{"compound": "dimerized Si(100)-(2×1) slab with one Si–OH and one Si–H bond per dimer (all Si–OH on the same side of the row)", "system": "band of the Si-H stretch of SiH bonded to three Si (2 modes per cell) at the reacting site before the step O-H* + MoO2Cl2 → O-MoO2Cl* + HCl, 1.2 nm² per periodic cell", "method": "r²SCAN+rVV10", "remark": "not checked against measurements; this method's intensities are noisy on Si and Ge, and weak ones by twofold or more", "infrared intensity (per cell, field normal to the surface) [km/mol]": 38}
{"compound": "α-cristobalite SiO2(101) with 4.9 single silanols per nm²", "system": "band of the symmetric C-H stretch of CH3 bonded to O (2 modes per cell) at the reacting site after the step O-H* + Si(nPr)(OMe)3 → O-Si(nPr)(OMe)2* + MeOH, 1.6 nm² cell", "method": "rev-vdW-DF2", "remark": "not checked against measurements; the product may have lower forms", "infrared intensity (per cell, field normal to the surface) [km/mol]": 41}
{"compound": "Ge(100)-(2×1), with one OH and one H on each dimer, and every OH on the same side of the row", "system": "band of the antisymmetric Mo-O stretch of O bonded to Mo (mixed with the bend of OH bonded to Ge; one mode per cell) at the reacting site after the step O-H* + MoO2Cl2 → O-MoO2Cl* + HCl, 1.3 nm² cell", "method": "PBEsol", "remark": "not checked against measurements; the product may have lower forms", "infrared intensity (per cell, field normal to the surface) [km/mol]": 100}
{"compound": "hydroxylated alpha-Al2O3 (0001) carrying 15.3 × 10¹⁴ bridging OH/cm²", "system": "band of the antisymmetric C-H stretch of CH3 bonded to O (one mode per cell) at the reacting site after the step O-H* + Hf(MeCp)2Me(OMe) → O-Hf(MeCp)2(OMe)* + CH4, 1.4 nm² per periodic cell", "method": "PBEsol", "remark": "not checked against measurements; the product may have lower forms", "infrared intensity (per cell, field normal to the surface) [km/mol]": 7.1}
{"compound": "(-111) facet of monoclinic HfO2 hydroxylated to 2.3 terminal and 2.3 bridging OH sites per nm²", "system": "band of the Hf-Cl stretch of Cl bonded to Hf (mixed with the skeletal bend at Hf bonded to three Cl and three O; skeletal bend at Hf bonded to Cl and six O; one mode per cell) at the reacting site before the step O-HfCl3* + H2O → O-HfCl2(OH)* + HCl (earlier: HfCl4 binds at O-H and loses Cl as HCl), 1.3 nm² per periodic cell", "method": "r²SCAN+rVV10", "remark": "not checked against measurements; less sure, as it couples to atoms that were held", "infrared intensity (per cell, field normal to the surface) [km/mol]": 19}
{"compound": "β-Si3N4(0001) with NH2 and NH coverages of 6.0 and 6.0 nm⁻²", "system": "band of the scissor of NH2 bonded to Si (6 modes per cell) at the reacting site after the step N-MoF5* + N2H4 → N-MoF4(NHNH2)* + HF (earlier: MoF6 binds at N-H and loses F as HF; one surface proton had also moved), 1.5 nm² per periodic cell", "method": "r²SCAN+rVV10", "remark": "not checked against measurements; the product may have lower forms", "infrared intensity (per cell, field normal to the surface) [km/mol]": 110}